Computed values

- InGaZnO₄ in a low-density amorphous state at 5.53 g/cm³, O atom (bonded to 2 In and 1 Ga; 2.79 Å from the defect) at an O vacancy holding one H (charge +1; as H on metal; the missing O was bonded to 3 In and 1 Ga; nearest metals Ga at 1.9 Å, In at 2.2 Å, In at 2.4 Å, In at 2.6 Å and Zn at 3.3 Å): LAK on r2SCAN geometries (remark: such values missed their lab check; a learned potential made the glass; includes a lasting rearrangement of the glass; the sign means little, as η is near 1) electric quadrupole coupling constant C_Q of the O-17 nucleus -4.04 MHz
- Ru(0001) with a quarter monolayer of atomic oxygen adsorbed at hcp hollows in a (2×2) arrangement, Cl atom (bonded to Si; one of 2 alike) of intact adsorbed Si(nPr)Cl3, coverage 0.99 per nm²: PBEsol ΔSCF on r2SCAN+rVV10 geometries (remark: its lab check passed, but had no case like this; at best metastable, as a reacted form is lower; the hole is probably overscreened in this small cell; a charge-transfer final state, so the main line may lie higher) Cl 2p3/2 XPS peak position on a Fermi-referenced binding-energy scale calibrated with one measured line 200.24 eV
- reaction of Ir(CH₃CH(CH₂)CH₃)(CO)₃* with H* to form Ir(CO)₃* and CH₃CH(CH₃)CH₃* on Al/Ir-terminated IrAl(110): harmonic transition-state theory on r2SCAN+rVV10//rev-vdW-DF2 (remark: the same calculation in rev-vdW-DF2 missed its lab check on barriers) log10 of the site-normalized forward rate constant in s⁻¹ at unit coverages, 200 °C -0.8, log10 of the site-normalized forward rate constant in s⁻¹ at unit coverages, 300 °C 1.6, log10 of the site-normalized forward rate constant in s⁻¹ at unit coverages, 400 °C 3.3, 300 °C reverse rate constant per site at unit coverages, log10(k/s⁻¹) 1.2
- gas-phase negative ion formation via e⁻ + SiHFCl₂ → SiHCl₂⁻ + F: B2GP-PLYP-D3(BJ)//ωB97X-D3(BJ) (remark: not checked against measurements) thermochemical threshold at 0 K 4.33 eV
- WF₅ on Si-terminated tetragonal WSi₂(112): r2SCAN+rVV10//rev-vdW-DF2 (remark: the same calculation in rev-vdW-DF2 missed its lab check; some starts fell apart, so it may be short-lived) adsorbate binding energy (negative = attractive) -2.70 eV, E_form (ref. W(s), HF(g), H₂(g)) -3.68 eV
- bare (101) surface of anatase TiO₂, Cl atom (in Cl3Hf; bonded to Hf, and to Ti of the surface; one of 2 alike) of the adsorbed product of the step HfCl4 → HfCl3* + Cl*, coverage 0.86 per nm²: r2SCAN on r2SCAN+rVV10 geometries (remark: the product may have lower forms) Cl Bader charge (ground state) -0.62 e, Bader charge of Cl with the core hole (hole charge included) 0.05 e, number of electrons gained by the adsorbate on core-hole formation from Bader analysis, which overestimates the charge transfer 0.24, spread of the Cl 2p3/2 initial-state shifts across like atoms (highest minus lowest) 0.26 eV
- polar orthorhombic (Pca21) ZrO₂ with Ge on 6.25% of the cation sites, (111) film at -2% biaxial strain, one quasi-random Zr30Ge2O64 cell, lowest unconstrained path found for polarization reversal in 32 formula units: DFT (PBEsol) (remark: not checked against measurements; the path passes a structure below both polar states; its saddle is one of uniform reversal) energy barrier for polarization reversal 0.5 meV per formula unit
- reaction cod* → cyclo[CH2CH2CHCHCH2CHCHCH]* + H* on Rh(111), cod: 1,5-cyclooctadiene: rev-vdW-DF2 (remark: this method missed its lab check) Ea from the adsorbed reactant 0.23 eV, ETS relative to the gas-phase reactant -1.83 eV
- AlCl adsorbed on the Co (0001) facet: rev-vdW-DF2 (remark: this method missed its lab check) adsorbate binding energy (negative = attractive) -2.66 eV, E_form (ref. Al(s), HCl(g), H₂(g)) -2.28 eV
- single Sb atom on S-deficient freestanding monolayer 1H-MoS₂, one S atom removed from the top surface, at the transition state for passing through: r2SCAN+rVV10 ΔE_def(sheet) 7.40 eV
- electron-induced dipolar dissociation of gaseous CuF(OH) into F⁻ and Cu(OH)⁺: PBE0-D3(BJ)//ωB97X-D3(BJ) (remark: not checked against measurements) thermochemical threshold at 0 K 9.86 eV
- Si(111), with one H on each top Si atom, recoil ejection of SiH from the surface, kick along the outward normal to the group SiH as a whole, which has 3 Si-Si bonds to the surface and whose Si lies 1.50 Å below the highest atom, 1.15 nm² cell at 0 K, one trajectory after a recoil of 8.74 eV: r2SCAN molecular dynamics normal component of the SiH kinetic energy after 7.2 fs 7.71 eV, normal component of the SiH kinetic energy after 15.06 fs 5.32 eV, normal component of the SiH kinetic energy after 25.26 fs 2.69 eV, normal component of the SiH kinetic energy after 37.77 fs 1.47 eV, normal component of the SiH kinetic energy after 56.36 fs 0.86 eV, normal component of the SiH kinetic energy after 79.9 fs 0.48 eV
- Ge•(Si₂Ge) dangling bond near the relaxed Si₀.₂₅Ge₀.₇₅(001)/SiO₂ boundary, 1.4 Å into the Si0.25Ge0.75 from interface 1, total charge 0, reaction: Ge• + H2 → Ge-H + H: HISS (remark: one path at one site in one model; the released atom ends up bonded, not free; the same calculation in HSE06 missed its lab check) EIS − E(DB⁰) − E(H₂, gas) 0.15 eV, energy at the top of the minimum-energy path relative to the unreacted neutral dangling bond and isolated H₂ 1.53 eV, energy change from the isolated neutral dangling bond and gaseous H₂ to the final state 0.38 eV, ΔE(∞), reactants and products each at infinite separation 1.37 eV
- gas-phase reaction BH2Br → BH2 + Br: a collision-limit estimate on CCSD(T)//PBE0-D3(BJ) with Lindemann falloff (remark: not checked against measurements) log10 of an upper bound on the rate constant in s⁻¹ at 300 °C, in 100 Pa of N₂ -28.3
- GaN(0001) surface with 3/4 ML NH₂ and 1/4 ML NH₃ atop Ga, after substitution of F for 5.7 NH₂ per nm², removal of one surface atom as GaF3(g), 1.05 nm² cell: RPBE//r2SCAN+rVV10 (remark: not checked against measurements; an upper bound; the polar slab has an unscreened field) removal energy at the easiest site found, with any ligands taken from the surface 6.14 eV
- vacuum-separated ZrO₂ (100) slab containing 6 cation layers and constructed from the monoclinic structure (space group P21/c), with 1 HCl taken up on each face per 28 Å² cell: r2SCAN on r2SCAN+rVV10 geometries (remark: not checked against measurements) E_surf (mean of both faces, relative to the crystal and free HCl at 0 K) 0.64 J m-2, energy with respect to the bulk monoclinic (P21/c) phase and isolated HCl at 0 K 183.6 meV per cation, [E(slab + n HCl) − E(bare slab) − n E(HCl)]/n -1.891 eV
- amorphous InGaZnO_x (In/Ga/Zn molar ratio 2/2/1), 98 O atoms, defect-free, quenched sample 3: DFT (r2SCAN) (remark: not checked against measurements; a learned potential made the glass) standard deviation of the initial-state O 1s core-level shift across atoms 0.33 eV, most negative O 1s core-level binding-energy shift from the average (initial-state approximation) -0.82 eV, highest initial-state O 1s core-level shift (CLS) with respect to the atoms' mean binding energy 0.97 eV
- Ca/Si co-doped zinc-blende GaN (16.7% Ca and 16.7% Si, as fractions of cation sites), stress-free, one quasi-random Ga32Ca8Si8N48 cell: DFT (PBEsol) (remark: not checked against measurements) relative energy (wurtzite phase = 0) 29.1 meV per formula unit
- 3C-SiC in F-43m, K on Si's site, charge +1, 2 unpaired electrons, no free-carrier scattering, 1e20 defects/cm³: HSE06 (partly with r2SCAN force constants) + T-matrix and Boltzmann transport (remark: the same calculation in r2SCAN missed its lab check on dopants that give free carriers; the defect's scattering is probably a little low; leaves out scattering by the defect's spin or reorientation; may not be converged in the phonon mesh) relative reduction in κph (300 K) 61 %, defect contribution to the thermal resistivity at room temperature 2.9 m K/kW
- amorphous SiO₂ surface with an OH density of 4.1 nm⁻², HfCl4 adsorbed on a full inhibitor layer of (dimethylamino)trimethylsilane (bound by SiMe3(NMe2) + H* → SiC3H9* + C2H7N; 2.8 per nm²), 1.45 nm² cell: transition-state theory on r2SCAN+rVV10 (remark: not checked against measurements; one patch of a glass that a learned potential made; the slab has a lower form; with estimated vibrations) activation energy for molecular desorption from the Arrhenius equation at 250 °C 0.41 eV, log₁₀ of the Arrhenius prefactor for desorption of the intact molecule, in s⁻¹, at 250 °C 16.5, 150 °C rate constant for desorption as the intact molecule, as log10(k/s⁻¹) 11.5, 250 °C rate constant for desorption as the intact molecule, as log10(k/s⁻¹) 12.5, 350 °C rate constant for desorption as the intact molecule, as log10(k/s⁻¹) 13.1
- (111)-oriented SrF₂ surface, reaction Sr* + 2 F* + Si(CH3)3(OCH3)(g) → Sr vacancy + SrF(OCH3)(g) + SiF(CH3)3(g) at a top Sr atom (originally bonded to 7 F), 1.29 nm² cell: HSE06-D3(BJ)//r2SCAN+rVV10 (remark: r2SCAN+rVV10 missed its lab check on which materials etch) total reaction energy per atom removed 6.82 eV
- C-segregated Mo(110)/TiN(001) coincidence interface, one solute atom per 0.84 nm², matched at 12:10 surface cells, rotated by 26.2°, TiN strained by -1.9% and -4.1%: RPBE (remark: the same calculation in r2SCAN missed its lab check; an idealized interface, with no sites tried inside the TiN; the fracture surfaces are metastable) Rice-Wang change in work of separation per solute atom, solute on the Mo fracture surface (negative if embrittling) 0.36 eV
- bare Cu(111), surface Cu atom (bonded to 9 Cu, and to F of the adsorbate; level with the adsorbate-free surface's top heavy atom; one of 6 alike) beside reacted NF3 (split into FN (on Cu) and 2 × F (on Cu)), coverage 1.14 per nm²: r2SCAN+rVV10 (remark: other products may be lower) shortest Cu–Cu bond length 2.46 Å, longest Cu–Cu bond length 2.62 Å, interatomic distance of the Cu-F bond (substrate to adsorbate) 2.03 Å
- the gas-phase protolysis MoCl5 + CH3OH → Mo(CH3O)Cl4 + HCl: transition-state theory with Eckart tunneling on PW6B95-D3(BJ)//ωB97X-D3(BJ) (remark: the same calculation in ωB97M-V missed its lab check on rates) base-10 logarithm of the limiting high-pressure rate constant k∞ in cm³ molecule⁻¹ s⁻¹ at 100 °C -15.4, base-10 logarithm of the limiting high-pressure rate constant k∞ in cm³ molecule⁻¹ s⁻¹ at 200 °C -15.2, base-10 logarithm of the limiting high-pressure rate constant k∞ in cm³ molecule⁻¹ s⁻¹ at 300 °C -15.0, base-10 logarithm of the limiting high-pressure rate constant k∞ in cm³ molecule⁻¹ s⁻¹ at 400 °C -14.9
- SiH₃CH₃(a) → CH₃(a) + SiH₃(a) at the Si-terminated NbSi₂(10-12) surface: harmonic transition-state theory on r2SCAN+rVV10//rev-vdW-DF2 (remark: the same calculation in rev-vdW-DF2 missed its lab check on barriers) lg(k_fwd/s⁻¹) at 200 °C -0.7, lg(k_fwd/s⁻¹) at 300 °C 1.6, lg(k_fwd/s⁻¹) at 400 °C 3.3, 300 °C reverse rate constant per site at unit coverages, log10(k/s⁻¹) -2.4, base-10 logarithm of the reactive sticking coefficient at 300 °C -7.2
- NH₂/NH-terminated amorphous Si₃N₄ (4.3 NH₂/nm², 4.3 NH/nm²), reaction N-H* + Mo(NMe2)4 → N-Mo(NMe2)3* + HNMe2 (Mo(NMe2)4 = tetrakis(dimethylamido)molybdenum) at a full inhibitor layer of acetic acid (bound by AcOH + NH2* → C2H3O2* + NH3; 4.3 per nm²), 1.16 nm² cell, gas at 10 Pa: transition-state theory on HSE06-D3(BJ)//r2SCAN+rVV10 (remark: not checked against measurements; its edge-sharing tetrahedra may be unusually reactive; one patch of a glass that a learned potential made; the slab has a lower form; with estimated vibrations) Arrhenius activation energy referenced to the adsorbed state at 250 °C 2.09 eV, log10 k_fwd (k_fwd in s⁻¹, adsorbed reactant) at 250 °C -8.2, log10 of the reaction probability per impingement at T = 250 °C -20.8
- amorphous InGaZnO_x (In/Ga/Zn molar ratio 3/1/1), In atom (bonded to 6 O; 3.51 Å from the defect) at an O vacancy holding two H (charge 0; as two H on metals; the missing O was bonded to 1 In and 3 Zn; nearest metals Zn at 1.9 Å, Zn at 2.1 Å, In at 2.1 Å, Zn at 2.8 Å and Zn at 3.3 Å): HSE06 on r2SCAN geometries (remark: such values missed their lab check, which had only other elements; a learned potential made the glass) nuclear quadrupole interaction constant C_Q(¹¹⁵In) 220 MHz
- NiI adsorbed on the Si-terminated NiSi₂(111) surface: rev-vdW-DF2 (remark: this method missed its lab check) E_form (ref. Ni(s), HI(g), H₂(g)) -1.73 eV
- the gas-phase oxygen transfer Ru(dmbd)(CO)2 + N2O → RuO(dmbd)(CO)2 + N2, dmbd: 2,3-dimethylbutadiene: ωB97M-V//ωB97X-D3(BJ) (remark: this method missed its lab check on transition metals' reaction enthalpies) reaction enthalpy ΔHr (298 K) -92.1 kJ mol⁻¹, ΔrG(100 °C, 1 bar) -93.9 kJ mol⁻¹, ΔrG(200 °C, 1 bar) -94.4 kJ mol⁻¹, ΔrG(300 °C, 1 bar) -95.0 kJ mol⁻¹, ΔrG(400 °C, 1 bar) -95.6 kJ mol⁻¹
- the gas-phase dissociative ionization e⁻ + WO(OH) → W(OH) + O⁺ + 2 e⁻: CCSD(T)//ωB97X-D3(BJ) (remark: not checked against measurements; a ground state's spin is unsure) thermochemical threshold at 0 K 21.16 eV
- monoclinic HfO₂ in #14, complex formed by a Si dopant on a Hf site and a N interstitial, charge 0, spin 1/2, about C1 symmetry, nucleus: Hf with 6 O at 2.03 to 2.21 Å and 1 N at 2.32 Å, 2.32 Å from the atom with the most spin: DD-PBE0 on HSE06 geometries (remark: this charge is never the stable one) site spin magnetisation (Voronoi-cell integration) -0.001 electrons
- monoclinic HfZrO₄ in #7, Sb dopant on a Hf site, an ordered alloy, in its lowest form at each charge: hybrid DFT (HSE06) (remark: not checked against measurements) lowest of the three principal elastic dipole components, charge +1, Fermi level pinned to the VBM (positive = lattice dilation) -4.4 eV, P2 (principal elastic dipole components ordered P1 ≤ P2 ≤ P3, positive = expansive), q = +1, EF = E_VBM 1.1 eV, P_max(q = +1, EF = E_VBM), largest eigenvalue of the elastic dipole tensor (positive = expansion) 8.8 eV